- MgWSe4 [P2/c]: PET-OMAD-S (machine-learned potential) (remark: without LO-TO splitting) top zone-centre optical mode 264 cm^-1
- ordered HgSi0.25Ge0.75Te [#156], -1.5% biaxial strain in the (0001) plane: r2SCAN (remark: without LO-TO splitting) top zone-centre optical mode 229 cm^-1
- ordered Ba0.5Sr0.5Ga2S2Se2 [#21], at 4 GPa: PBEsol (remark: without LO-TO splitting) top zone-centre optical mode 386 cm^-1
- Sn7Se2Te5 [#12], +1.5% shear strain between [100] and [010]: PBEsol (remark: without LO-TO splitting) top zone-centre optical mode 132 cm^-1
- Ta2MnRu [#225]: PET-OMat-S (machine-learned potential) (remark: without LO-TO splitting) top zone-centre optical mode 218 cm^-1
- Ti6Si2P [#189]: PBEsol (remark: without LO-TO splitting) top zone-centre optical mode 464 cm^-1
- Sc2FePd [P4/mmm]: HISS (remark: without LO-TO splitting) top zone-centre optical mode 344 cm^-1
- ScAlN2 [P3m1]: PBEsol (remark: without LO-TO splitting) top zone-centre optical mode 662 cm^-1
- Mo2W5 [#166], on the lattice of Ta2W5: PET-OMAD-S (machine-learned potential) (remark: without LO-TO splitting) top zone-centre optical mode 211 cm^-1
- Ga2Se2Te [#166], -0.5% biaxial strain in the (0001) plane: r2SCAN+rVV10 (remark: without LO-TO splitting) top zone-centre optical mode 239 cm^-1
- ordered BeCd0.5Hg0.5S2 [#82]: PET-OMat-S+D3(BJ) (machine-learned potential) (remark: without LO-TO splitting) top zone-centre optical mode 549 cm^-1
- CsHBrI [#6]: PBEsol (remark: without LO-TO splitting) top zone-centre optical mode 935 cm^-1